TlCrP$_2$Se$_7$ [C2, no. 5] by r2SCAN+rVV10 -> average Tl Bader charge 0.67 e, average Cr Bader charge 1.26 e, average P Bader charge 0.52 e, average Se Bader charge -0.42 e
ZrPd$_6$Pt$_5$ [Immm, no. 71] by DFT (r2SCAN) -> average Zr Bader charge 1.88 e, average Pd Bader charge -0.06 e, average Pt Bader charge -0.30 e
Au$_6$Zn$_3$Ga [P2$_1$/m, no. 11] by DFT (r2SCAN) -> average Au Bader charge -0.44 e, average Zn Bader charge 0.65 e, average Ga Bader charge 0.66 e
PbHgF$_6$ [R-3, no. 148] by DFT (r2SCAN) -> average Pb Bader charge 2.51 e, average Hg Bader charge 1.43 e, average F Bader charge -0.66 e
NbSnSb [Fmmm, no. 69] by DFT (r2SCAN) -> average Nb Bader charge 0.70 e, average Sn Bader charge -0.24 e, average Sb Bader charge -0.46 e
CaCu$_2$Au$_{10}$ [Fmmm, no. 69] by DFT (r2SCAN) -> average Ca Bader charge 1.52 e, average Cu Bader charge 0.33 e, average Au Bader charge -0.22 e
La$_6$CoCl$_{11}$ [P4$_2$/n, no. 86] by r2SCAN+rVV10 -> average La Bader charge 1.73 e, average Co Bader charge -1.95 e, average Cl Bader charge -0.77 e
Sc$_3$Cu$_4$Zn$_2$ [C2/m, no. 12] by DFT (r2SCAN) -> average Sc Bader charge 1.52 e, average Cu Bader charge -0.89 e, average Zn Bader charge -0.50 e
K6SBr2Cl2 [C2/m] by r2SCAN+rVV10 -> average K Bader charge 0.83 e, average S Bader charge -1.53 e, average Br Bader charge -0.85 e, average Cl Bader charge -0.86 e
BaLa$_5$S$_6$ [C2/m, no. 12] by r2SCAN+rVV10 -> average Ba Bader charge 1.24 e, average La Bader charge 1.61 e, average S Bader charge -1.55 e
SrAgGa$_3$ [I-4m2, no. 119] by DFT (r2SCAN) -> average Sr Bader charge 1.38 e, average Ag Bader charge -0.52 e, average Ga Bader charge -0.29 e
TiTaPt$_2$ [Cmmm, no. 65] by DFT (r2SCAN) -> average Ti Bader charge 1.37 e, average Ta Bader charge 1.18 e, average Pt Bader charge -1.28 e
Rb$_2$KCrBr$_6$ [P2$_1$/c, no. 14] by r2SCAN+U+rVV10 -> average Rb Bader charge 0.86 e, average K Bader charge 0.83 e, average Cr Bader charge 1.52 e, average Br Bader charge -0.68 e
CeNpAsO [P2$_1$, no. 4] by r2SCAN+rVV10 -> average Ce Bader charge 1.70 e, average Np Bader charge 1.36 e, average As Bader charge -1.66 e, average O Bader charge -1.39 e
SrSiAs2 [C2/c] by r2SCAN+rVV10 -> average Sr Bader charge 1.46 e, average Si Bader charge 1.34 e, average As Bader charge -1.40 e
Y$_2$NiIr$_3$Si$_4$ [P-4m2, no. 115] by DFT (r2SCAN) -> average Y Bader charge 1.81 e, average Ni Bader charge -0.28 e, average Ir Bader charge -2.37 e, average Si Bader charge 0.94 e
Sr$_2$RhInN [P4/mmm, no. 123] by DFT (r2SCAN) -> average Sr Bader charge 1.32 e, average Rh Bader charge -0.31 e, average In Bader charge -1.03 e, average N Bader charge -1.30 e
ScNiGe$_2$ [R-3m, no. 166] by DFT (r2SCAN) -> average Sc Bader charge 1.53 e, average Ni Bader charge -0.39 e, average Ge Bader charge -0.57 e
Ti$_2$V$_2$In [I4/mmm, no. 139] by DFT (r2SCAN) -> average Ti Bader charge 0.74 e, average V Bader charge -0.23 e, average In Bader charge -1.01 e
Sc6SnP2Se3 [C2/m] by DFT (r2SCAN) -> average Sc Bader charge 1.63 e, average Sn Bader charge -1.63 e, average P Bader charge -1.92 e, average Se Bader charge -1.44 e
Nb5Ga2Ge [I4/mcm] by DFT (r2SCAN) -> average Nb Bader charge 0.66 e, average Ga Bader charge -0.97 e, average Ge Bader charge -1.34 e
Gd$_2$AlSiI$_2$ [P3m1, no. 156] by r2SCAN+rVV10 -> average Gd Bader charge 1.52 e, average Al Bader charge 0.91 e, average Si Bader charge -2.60 e, average I Bader charge -0.68 e
CaZnSi [Pnma, no. 62] by DFT (r2SCAN) -> average Ca Bader charge 1.35 e, average Zn Bader charge -0.11 e, average Si Bader charge -1.24 e
Ba$_2$LaMg$_9$ [R-3m, no. 166] by DFT (r2SCAN) -> average Ba Bader charge 0.91 e, average La Bader charge 1.14 e, average Mg Bader charge -0.33 e
magnesium tantalate [Pmn2$_1$, no. 31] by DFT (r2SCAN) -> average Mg Bader charge 1.77 e, average Ta Bader charge 3.06 e, average O Bader charge -1.31 e
K$_3$(B$_{12}$H$_{12}$)Br [R-3m, no. 166] by DFT (r2SCAN) -> average K Bader charge 0.89 e, average B Bader charge 0.50 e, average H Bader charge -0.65 e, average Br Bader charge -0.83 e
MgTiPtCu [F-43m, no. 216] by DFT (r2SCAN) -> average Mg Bader charge 1.60 e, average Ti Bader charge 1.48 e, average Pt Bader charge -2.33 e, average Cu Bader charge -0.76 e
NbV$_2$Mo$_2$ [R-3m, no. 166] by DFT (r2SCAN) -> average Nb Bader charge 0.41 e, average V Bader charge 0.53 e, average Mo Bader charge -0.73 e
MgPdZn$_2$ [Pmmn, no. 59] by DFT (r2SCAN) -> average Mg Bader charge 1.59 e, average Pd Bader charge -1.23 e, average Zn Bader charge -0.18 e
DyK3La2Te6 [C2/m, #12] by r2SCAN+rVV10 -> average K Bader charge 0.79 e, average La Bader charge 1.76 e, average Dy Bader charge 1.81 e, average Te Bader charge -1.29 e
Ca2CoO6W [R3, #146] by r2SCAN+U -> average Ca Bader charge 1.62 e, average Co Bader charge 1.44 e, average W Bader charge 3.17 e, average O Bader charge -1.31 e
Tl2PbNpCl8 [P2/m] by r2SCAN+U -> average Tl Bader charge 0.78 e, average Pb Bader charge 1.37 e, average Np Bader charge 2.36 e, average Cl Bader charge -0.66 e